DD-r2SCAN gives magnesium on the hafnium site paired with an oxygen vacancy defect in HZO [Pc] (2Hf+1Zr-coordinated O site (mean 2.11 Å), net spin polarization 0 μB in the +2 charge state and 1 μB in the +1 charge state) (remark: one charge is never the lowest (negative U); from an extrapolated curve; such values missed their lab check) a Franck–Condon energy E_FC in final charge state +2, from the ground-state geometry of initial charge state +1 of 2.84 eV and a Franck–Condon energy E_FC in final charge state +1, from the ground-state geometry of initial charge state +2 of 4.57 eV. r2SCAN meta-GGA gives fluorine on the oxygen site paired with magnesium on the silicon site in quartz (silica) [P3₂21] (net magnetization 0 μB (q = +1), 1 μB (q = 0)) (remark: it has rearranged away from the named sites; the spin is unsure; one charge would lose its carrier to a band; such values missed their lab check) a Franck–Condon energy E_FC in final charge state 0, from the ground-state geometry of initial charge state +1 of 5.41 eV. HSE06 on r2SCAN+rVV10 geometries predicts that a heterobilayer of SnSSe over ZrSe₂, stacked AbC BaC, with atomic planes Se, Sn, S from the bottom up in the upper layer (bottom-up stacking notation, uppercase anions, strained into a commensurate 1×1 cell) (remark: not checked against measurements) has a vacuum-aligned VBM at Γ (upper-side vacuum) of -6.467 eV, a contribution of layer 1 from the bottom to the valence band maximum of 99 %, a contribution of layer 2 from the bottom to the valence band maximum of 1 %, a conduction band minimum at M relative to the top vacuum level of -5.454 eV, a wavefunction weight on layer 1 from the bottom at the conduction band edge E_c of 78 % and a wavefunction weight on layer 2 from the bottom at the conduction band edge E_c of 22 %. ωB97M-V/C-PCM//B3LYP-D4 gives H₃O⁺-assisted cleavage of the Ge–O bond by HF in water for the Ge(OH)-OGeOH cluster model of GeO (1 M pre-complexed etchant, +3 explicit H2O, associative route) (remark: this method missed its lab check) a maximum Gibbs energy rise from the reactants or any minimum to a later transition state at 25 °C of 24.2 kJ mol⁻¹ and a base-10 logarithm of the per-bond Eyring rate in s⁻¹ at 25 °C and a pre-associated etchant concentration of 1 mol L⁻¹ of 8.6. PBEsol on r2SCAN+rVV10 geometries predicts that a short-circuited Pt(111)/Hf₀.₅Zr₀.₅O₂(111)/Pt(111) capacitor with the film in the ferroelectric Pca2_1 phase (6 cation planes thick, ordered alloy, fcc Pt strained to fit the film, abrupt single-domain model, polarization counted from cubic fluorite, with 1/2 N added for each outermost cation at its top interface, polarized toward the top interface) (remark: not checked against measurements; an electrode reconstructed; an electrode reconstructed in the reference capacitor) has a Δ(E_CBM − E_F) at the top interface relative to the stoichiometric termination of -0.28 eV. BEEF-vdW on rescaled rev-vdW-DF2 geometries gives N incorporated interstitially just under the mixed Al–Ru termination of RuAl(110) (energetically most favourable site 2.15–4.3 Å into the slab, at 1.3 N atoms per square nanometre) (remark: the same calculation in rev-vdW-DF2 missed its lab check on pure metals) an E_abs = E(host + N) − E(host) − [E(NH₃, gas) − 3/2 E(H₂, gas)] of 1.50 eV and an energy relative to the adsorbed state N* of 1.37 eV. RPBE//r2SCAN+rVV10 predicts that the reaction O(surface) + 2 HF(g) → 2 F(surface) + H2O(g) on initially adsorbate-free β-Ga₂O₃(010) surface in a rearranged configuration, with O atoms replaced at an areal density of 7.3 nm⁻², each by 2 F (1.37 nm² supercell) (remark: not checked against measurements; a rebuilt layer, which a real surface needn't reach) has a mean energy of reaction for raising the coverage from 5.1 per nm² to this value of -1.30 eV. DFT (PBEsol) predicts that gallium antimonide [F-43m] (relaxed [111] tensile loading at a fixed hydrostatic pressure of 8 GPa, with the pressurized crystal as the stress and strain reference) has a tensile Cauchy stress σ at a strain of 15% of 14.2 GPa, a tensile Cauchy stress σ at a strain of 17.5% of 14.8 GPa, a tensile Cauchy stress σ at a strain of 18.8% of 14.7 GPa and a tensile Cauchy stress σ at a strain of 20% of 13.9 GPa. PBEsol + non-self-consistent spin-orbit coupling on rescaled r2SCAN geometries gives an unsupported (110) film with a thickness of 0.63 nm, made of platinum dialuminide [Fm-3m] (3-layer slab) an electronic density of states at the Fermi energy, N(E_F) of 0.532 states/(eV atom). binary-encounter-Bethe (BEB) theory on Hartree-Fock orbitals with an ωB97M-V threshold gives gaseous AsH2(hmds) (name: (bis(trimethylsilyl)amino)arsine) (remark: this method missed its lab check) a maximum total electron ionization cross section σ_max of 29.8 Å². BEEF-vdW on rescaled rev-vdW-DF2 geometries predicts that N out-diffusion at the stepped Ru(10-15) surface (N coverage 1.0 nm⁻², lowest-energy subsurface site (depth ≤ 2.15 Å) → lowest-energy adsorption site) (remark: the same calculation in rev-vdW-DF2 missed its lab check) has an effective barrier for the overall process, ZPE not included of 0.01 eV. HSE06 hybrid DFT gives carbon on the oxygen site paired with zirconium on the hafnium site in monoclinic hafnium oxide [P2₁/c] (charge +3, spin 1/2, on the O site with 3 Hf at a mean 2.08 Å, about C1 symmetry, nucleus: Zr with 6 O at 2.01 to 2.22 Å and 1 C at 2.63 Å, part of the defect, 2.63 Å from the atom with the most spin) a ⁹¹Zr nuclear quadrupole coupling constant (NQCC) of 49.2 MHz, a η_Q of 0.82, an atomic spin population (Voronoi partitioning) of 0.005 electrons and a N_d↑ − N_d↓ in the atom's PAW sphere of 0.003 electrons. detailed balance with unit sticking on r2SCAN+rVV10//rev-vdW-DF2 gives Al(C₂H₅)₂I on the (101) face of Al/Cu-terminated θ-CuAl₂ (remark: the same calculation in rev-vdW-DF2 missed its lab check on binding energies; a bond is so stretched that an adsorbate may be little more than its pieces) a lg(k_des/s⁻¹) at T = 200 °C of -3.2, a lg(k_des/s⁻¹) at T = 300 °C of 0.2 and a lg(k_des/s⁻¹) at T = 400 °C of 2.6. r2SCAN on r2SCAN+rVV10 geometries predicts that an Al atom (in C2H6Al; bonded to 2 C, and to 2 O of the surface) of the adsorbed product of the step AlMe3 → AlMe2* + Me* on bare rutile TiO2(110) (coverage 0.87 per nm²) (remark: the product may have lower forms) has an Al Bader charge (ground state) of 2.36 e, a Bader charge of Al with the core hole (hole charge included) of 2.57 e and an extra electrons in the adsorbate's Bader volumes with the core hole relative to the ground state (overestimate of charge transfer) of 0.27. DD-r2SCAN gives a gallium-on-zinc antisite paired with an indium vacancy defect in IGZO [P2/m] (ordered-cation cell, In site, coordination number 6 (O), d_avg = 2.19 Å, M = 1 μB (q = -1), M = 0 μB (q = -2)) (remark: such values missed their lab check) a vertical transition energy for radiative electron capture, initial charge state -1 of 0.82 eV, a vertical photoionization energy for electron emission from charge state -2 of 3.30 eV, a vertical PL energy, valence band hole captured by the defect at q = -2 of 0.78 eV and an E_opt (vertical), hole photoionization to the valence band from charge -1 of 3.26 eV. ωB97X-D3(BJ) gives the gas-phase addition MoOCl4 + SiH3N(CH3)2 → Mo(N(CH3)2)(SiH3O)Cl4 a first reactant's Hirshfeld charge on molybdenum of 0.82 e, a reacting Si-N bond distance in reactant 2 of 1.72 Å, a second-reactant Mayer bond order for the Si–N bond that undergoes reaction of 1.11 and a charge on the silicon centre in the second reactant by Hirshfeld partitioning of 0.34 e. transition-state theory on r2SCAN+rVV10 with PBEsol's prefactor predicts that a single Ag adatom on V(110) (remark: this method missed its lab check on barriers; the slab's magnetism may be an artefact) has a Γ_hop per path in the easiest direction at 25 °C of 1.1e+09 s⁻¹, a Γ_hop per path in the easiest direction at 100 °C of 4.6e+09 s⁻¹, a Γ_hop per path in the easiest direction at 250 °C of 2.3e+10 s⁻¹ and a Γ_hop per path in the easiest direction at 400 °C of 5.5e+10 s⁻¹. PW6B95-D3(BJ)//ωB97X-D3(BJ) gives an intermediate in the oxidative addition reaction RuCl₂(CO)₂ + CH₄ → RuH(CH₃)Cl₂(CO)₂ in the gas phase (2S+1 = 1, both reactant-side and product-side bonds present) (remark: not checked against measurements) a ΔH(298 K) relative to separated reactants of -19.4 kJ mol⁻¹. HSE06 hybrid DFT gives Ti on Zr's site next to a vacancy of O in monoclinic ZrO2 [P21/c] (charge +1, spin 1/2, on the O site with 3 Zr at a mean 2.09 Å, about C1 symmetry, nucleus: Ti with 6 O at 1.95 to 2.33 Å, part of the defect and with the most spin) an atomic spin population (Voronoi partitioning) of 0.874 electrons, a l = 0 projected spin population in the atom's PAW sphere of 0.009 electrons, a N_p↑ − N_p↓ in the atom's PAW sphere of 0.009 electrons and a N_d↑ − N_d↓ in the atom's PAW sphere of 0.798 electrons. RPBE//rev-vdW-DF2 gives CH₃CH₂CH₂CH₃(ads) → CH₃CH₂CH₂CH₂(ads) + H(ads) on the Rh(100) surface a transition-state energy relative to the gas-phase reactant of 1.04 eV. harmonic transition-state theory on RPBE//rev-vdW-DF2 gives the reaction Ir(C2H4)2(acac)* → Ir(C2H4)(acac)* + C2H4* on Ir(100) (acac: acetylacetonate) (remark: it probably has a faster way to split) a log10 of the forward rate coefficient in s⁻¹ at 200 °C of 11.7, a log10 of the forward rate coefficient in s⁻¹ at 300 °C of 12.0, a log10 of the forward rate coefficient in s⁻¹ at 400 °C of 12.2, a log10 of the site-normalized backward rate constant in s⁻¹ at unit coverages, 300 °C of -0.8 and a base-10 logarithm of the reactive sticking coefficient at 300 °C of -1.9. r2SCAN+rVV10 predicts that a surface W atom (bonded to O and 10 W, and to Cl and Mo of the adsorbate; 1.0 Å below the adsorbate-free surface's top heavy atom) beside reacted MoO2Cl2 (split into ClMoO2 (on W) and Cl (on W)) on 0.5 ML O(3-fold hollow)/W(110)-(2×1) (0.88 nm⁻² coverage) (remark: other products may be lower) has a length of the W–O bond of 2.08 Å, a lower end of the W–W bond-length range of 2.63 Å, a longest W-W bond distance of 3.31 Å, an interatomic distance of the W-Cl bond (substrate to adsorbate) of 2.73 Å and an interatomic distance of the W-Mo bond (substrate to adsorbate) of 2.86 Å. r2SCAN+rVV10 gives a Zr atom (in C9H17N2Zr; bonded to 2 N and 5 C, and to 2 N and Al of the surface) of reacted ZrCp(NMe2)3 (split into C9H17N2Zr (on Al and N) and C2H6N (on Al)) on clean AlN(10-10) surface (0.59 nm⁻² coverage) (remark: other products may be lower) an adsorbate–surface Zr–Al bond length of 2.70 Å and a height relative to the topmost heavy atom of the surface before adsorption of 1.7 Å. rev-vdW-DF2//r2SCAN+rVV10 predicts that SiH₂I₂ adsorbed at the bare (0001) face of β-Si₃N₄ (coverage 0.67 per nm², reacted: split into SiH2I (on N and Si) and I (on Si), 1 I-Si bond opened) (remark: not checked against measurements; the surface is metastable, as it has a lower form; other products may be lower) has a reactive adsorption energy relative to the gas-phase molecule (negative = exothermic) of -3.57 eV. r2SCAN meta-GGA gives a Zn atom (bonded to 4 O; 2.44 Å from the defect) at interstitial H (charge +1; as a hydroxyl; nearest metals Zn at 2.4 Å, Zn at 2.4 Å, Zn at 2.4 Å, Zn at 2.7 Å and Ga at 2.7 Å) in amorphous GaZnO_x (Ga/Zn = 1/1) (remark: not checked against measurements; a learned potential made the glass; without the cell's charged background, about 0.2 eV higher per unit of positive charge; with the core hole its sign may differ) an initial-state Zn 1s core-level shift (CLS) from the mean Zn binding energy in the defect-free film of -0.04 eV and an initial-state Zn 1s core-level binding energy shift relative to the same atom in the defect-free structure of 0.07 eV. r2SCAN+rVV10 predicts that the etch step (*Ge)(*GeH)GeBr2 + HBr(g) → (*Ge)GeBr3 + *GeH2 (HBr breaking the Ge-Ge chain bond; once the site has reacted with 1 HBr) on (110) surface of germanium with every outermost atom terminated by a single hydrogen atom (cell area 1.36 nm²) (remark: its k-points omit Γ, so the gap may be too wide; other bonds change too) has a calculated thin-slab band gap including surface states at the transition state of 0.68 eV. r2SCAN meta-GGA gives the iridium interstitial in niobium nitride [P-6m2] a Bader charge on Ir of -0.58 e, a local magnetic moment on Ir of 0 Bohr magnetons, a defect relaxation volume of 25.6 Å3, a shortest Ir-N interatomic distance of 1.92 Å and a shortest Ir-Nb interatomic distance of 2.33 Å. HISS predicts that Te on Si's site near the interface of pseudomorphic Si0.75Ge0.25 on Si(001) (2.0 Å on the Si side of interface 1, site bonded to 4 Si atoms) (remark: one site in one model; the same calculation in HSE06 missed its lab check) has a U_eff (q = +1) of 0.27 eV. PBEsol ΔSCF on HSE06 geometries gives an O atom (bonded to 1 Si at 1.70 Å, 1 Ga at 1.99 Å and 1 In at 2.14 Å; bonded to the added Si; 3.3 Å into the amorphous InGaZn4O7 from the interface) at Si on Zn's site with added H (charge +3; 3.7 Å into the amorphous InGaZn4O7 from the interface) in a stack of amorphous HfO2 on amorphous InGaZn4O7 (remark: atoms' shifts narrowly missed their lab check; one small model of the interface; includes a wider rearrangement of the stack) an O 1s binding energy shift with respect to the same atom without the defect of 1.88 eV, an initial-state term of ΔE_B(O 1s) relative to the same atom in the defect-free model of 1.54 eV and an O 1s chemical shift due to final-state effects, relative to the same atom in the defect-free system of 0.34 eV. transition-state theory on PBEsol with r2SCAN+rVV10's prefactor predicts that a single In adatom on Cl-terminated Si(111) (one Cl per surface Si atom) (remark: the same calculation in r2SCAN+rVV10 missed its lab check on barriers; only a scale, as the barrier is under 3 kT) has a Γ_hop per path in the easiest direction at 250 °C of 6.8e+10 s⁻¹ and a Γ_hop per path in the easiest direction at 400 °C of 1.3e+11 s⁻¹. r2SCAN molecular dynamics predicts that the recoil ejection of AlF from the surface of rearranged form of amorphous Al2O3 with F, then modified (O replaced by 2 F: 0.9 per nm²) (single trajectory, E_recoil = 27.5 eV, AlF with its bridging ligands kicked collectively along the outward normal, 3 Al–O + 1 Al–F + 1 F–Al bonds to the surface, Al depth 3.95 Å below the top atom, cell area 1.11 nm², 0 K) (remark: a learned potential made the glass) has a kinetic energy of AlF along the surface normal at t = 56.03 fs of 3.86 eV, a kinetic energy of AlF along the surface normal at t = 69.13 fs of 3.23 eV, a kinetic energy of AlF along the surface normal at t = 82.38 fs of 2.75 eV, a kinetic energy of AlF along the surface normal at t = 97.37 fs of 2.42 eV and a kinetic energy of AlF along the surface normal at t = 114.3 fs of 2.21 eV. LAK on r2SCAN geometries gives GaSb (F-43m) with a substitutional beryllium concentration of 1.1×10²¹ cm⁻³ (6.25% of the gallium sublattice) (periodically arranged neutral impurities, cell dimensions from r2SCAN+rVV10 for the undoped crystal, no spin-orbit interaction) (remark: not checked against measurements) an E_V(doped) − E_V(undoped) with the host cores aligned of 0.084 eV, a spectral weight retained by the valence band edge of 99 %, a Be character at the top of the valence band of 1.1 %, a CBM shift upon doping, with host-core alignment of 0.145 eV, a Bloch spectral weight of the CB edge of 97 % and a Be share of the CB edge of 1.3 %.